## reaction Rh(Me-amd)(CO)2* → Rh(CO)2* + Me-amd* on Rh(111) precovered with 5.1 C2H5 per nm², 1.57 nm² cell, Me-amd: N,N'-dimethylacetamidinate
harmonic transition-state theory on optB88-vdW//rev-vdW-DF2 results
remark: the same calculation in rev-vdW-DF2 missed its lab check on clean surfaces' barriers; a ligand is bound by another atom than usual; no saddle, and the path may rise further; may be too fast, as any rise to the separated fragments isn't counted
log10(k_1/s⁻¹), forward step, T = 200 °C: -3.7
log10(k_1/s⁻¹), forward step, T = 300 °C: -1.0
log10(k_1/s⁻¹), forward step, T = 400 °C: 0.8

## the reaction NiCp(NO)* → Ni(NO)* + (Cp)* on Al/Ni-terminated NiAl(110) precovered with 2.1 CH3CH(CH2)CH3 per nm², 0.94 nm² cell
harmonic transition-state theory on RPBE//rev-vdW-DF2 results
remark: a lower path may have been missed; DFT didn't follow the whole path; may be too fast, as any rise to the separated fragments isn't counted
log10(k_1/s⁻¹), forward step, T = 200 °C: -14.4
log10(k_1/s⁻¹), forward step, T = 300 °C: -9.5
log10(k_1/s⁻¹), forward step, T = 400 °C: -6.1
decadic logarithm of the reactive sticking coefficient at 300 °C in the absence of blocking by the layer: -25.4

## the reaction MoOF4* → MoF4* + O* on Mo(110) precovered with 3.6 C2H5 per nm², 1.12 nm² cell
harmonic transition-state theory on rev-vdW-DF2 results
remark: this method missed its lab check on clean surfaces' barriers; the layer rearranges into a higher form than its reference, and a lower one may exist; it may split as it lands; may be too fast, as any rise to the separated fragments isn't counted
log10(k_1/s⁻¹), forward step, T = 200 °C: 10.8
log10(k_1/s⁻¹), forward step, T = 300 °C: 11.2
log10(k_1/s⁻¹), forward step, T = 400 °C: 11.4

## reaction Ir(CH2CHCHCH2)(Cp)* → Ir(cyclo[CCHCHCHCH])(CH2CHCHCH2)* + H* on Ir(211) precovered with 5.5 H per nm², lateral cell area: 1.82 nm²
harmonic transition-state theory on r²SCAN+rVV10//rev-vdW-DF2 results
remark: the same calculation in rev-vdW-DF2 missed its lab check on clean surfaces' barriers; may be too fast, as any rise to the separated fragments isn't counted
log10(k_1/s⁻¹), forward step, T = 200 °C: 8.1
log10(k_1/s⁻¹), forward step, T = 300 °C: 8.7
log10(k_1/s⁻¹), forward step, T = 400 °C: 9.2
decadic logarithm of the reactive sticking coefficient at 300 °C in the absence of blocking by the layer: 0.0

## reaction Co(tmeda)Cl2* → Co(tmeda)Cl* + Cl* on Si-terminated CoSi2(111), tmeda: tetramethylethylenediamine
harmonic transition-state theory on optB88-vdW//rev-vdW-DF2 results
remark: the same calculation in rev-vdW-DF2 missed its lab check on barriers
log10(k_1/s⁻¹), forward step, T = 200 °C: 11.6
log10(k_1/s⁻¹), forward step, T = 300 °C: 11.8
log10(k_1/s⁻¹), forward step, T = 400 °C: 11.9
log10 of the reverse rate constant in s⁻¹ at 300 °C, per site at unit coverages: 9.1
log10 of the reactive sticking coefficient at 300 °C: 0.0

## dissociation of adsorbed CH2NH to adsorbed CH2 and NH on Si-terminated HfSi(210) (lattice constants b < c < a)
harmonic transition-state theory on r²SCAN+rVV10//rev-vdW-DF2 results
remark: the same calculation in rev-vdW-DF2 missed its lab check on barriers
log10(k_1/s⁻¹), forward step, T = 200 °C: 0.1
log10(k_1/s⁻¹), forward step, T = 300 °C: 2.5
log10(k_1/s⁻¹), forward step, T = 400 °C: 4.2
log10 of the reverse rate constant in s⁻¹ at 300 °C, per site at unit coverages: -9.3
log10 of the reactive sticking coefficient at 300 °C: 0.0

## CH3OH(ads) → CH2OH(ads) + H(ads) on chd-precovered (1.9 nm⁻²) Ru(0001), 1.59 nm² cell, chd: 1,3-cyclohexadiene
harmonic transition-state theory on rev-vdW-DF2 results
remark: this method missed its lab check on clean surfaces' barriers
log10(k_1/s⁻¹), forward step, T = 200 °C: 4.7
log10(k_1/s⁻¹), forward step, T = 300 °C: 6.0
log10(k_1/s⁻¹), forward step, T = 400 °C: 6.9
log10 of the reverse rate constant in s⁻¹ at 300 °C, per site at unit coverages: 4.7

## reaction Ni(iPr-dad)2* → Ni(iPr-dad)* + iPr-dad* on Ni/Si-terminated NiSi(111) precovered with 3.9 CH3 per nm², 1.54 nm² cell, iPr-dad: 1,4-diisopropyl-1,4-diazabutadiene
harmonic transition-state theory on rev-vdW-DF2 results
remark: this method missed its lab check on clean surfaces' barriers; DFT didn't follow the whole path; may be too fast, as any rise to the separated fragments isn't counted
log10(k_1/s⁻¹), forward step, T = 200 °C: -6.7
log10(k_1/s⁻¹), forward step, T = 300 °C: -3.5
log10(k_1/s⁻¹), forward step, T = 400 °C: -1.2
decadic logarithm of the reactive sticking coefficient at 300 °C in the absence of blocking by the layer: -15.0